With r2SCAN, we obtain for Zn2Ge2As3P (space group C2, monoclinic) an a-axis lattice thermal conductivity at 300 K (r2SCAN, phonon BTE) of 18.63 W/m·K, a BTE-calculated b-direction phonon thermal conductivity κ_ph at 300 K in r2SCAN of 19.68 W/m·K, a κ_L,c(300 K) from DFT (r2SCAN) + phonon BTE of 18.93 W/m·K, a phonon mean free path at which the normalized cumulative κ_L reaches 0.5 (BTE with r2SCAN, T = 300 K) of 229.6 nm, an average lattice thermal conductivity κ_L at 300 K without isotope scattering (Boltzmann transport equation, r2SCAN) of 19.93 W/m·K and a r2SCAN BTE 4ph share of heat-carrying phonon scattering at T = 300 K of 7.5 %.